{"formula": "HOF", "sg": "P212121, No. 19", "xc": "HSE12", "calculated minimum direct band gap [eV]": 7.217}
{"formula": "SeO2", "sg": "P42/mbc", "case": "+6.75% shear strain between [110] and [001]", "xc": "DFT-LDA", "calculated minimum direct band gap [eV]": 3.718}
{"formula": "thallium antimony ditelluride", "sg": "R3m, No. 160", "xc": "PBE0", "calculated minimum direct band gap [eV]": 1.163}
{"formula": "MgCd3S2Se2", "sg": "R3m, No. 160", "xc": "HSE06 hybrid DFT", "calculated minimum direct band gap [eV]": 1.302}